First-principles data

Crystal  System  Method  Remark  Change in adsorption energy from the clean surface (positive if weaker) [eV]
adsorbed Zn(C₂H₅)₂ on Mo(110) with preadsorbed Cl at 8.0 atoms/nm²  supercell area of 1.12 nm²  rev-vdW-DF2  this method missed its lab check on clean surfaces; the layer rearranges into a higher form than its reference, and a lower one may exist; an adsorbed state may be short-lived; it may split as it lands  1.14
HCHO adsorbed on Ru(0001) precovered with 1.9 (EtCp) per nm²  1.59 nm² cell  RPBE//rev-vdW-DF2  the same calculation in rev-vdW-DF2 missed its lab check on clean surfaces; the clean surface's cell may differ in width  0.10
NH₂NH on Ir(111) with 1.2 preadsorbed MeCp ligands per nm²  supercell area of 1.61 nm²  r²SCAN+rVV10//rev-vdW-DF2  the same calculation in rev-vdW-DF2 missed its lab check on clean surfaces; the clean surface's cell may differ in width  0.35
NH₂ adsorbed on the Rh(111) surface with 1.9 preadsorbed acetylacetonate ligands per nm²  1.57 nm² cell, acac: acetylacetonate  r²SCAN+rVV10//rev-vdW-DF2  the same calculation in rev-vdW-DF2 missed its lab check on clean surfaces; the slab's lower magnetic state isn't used; the clean surface's cell may differ in width  -0.03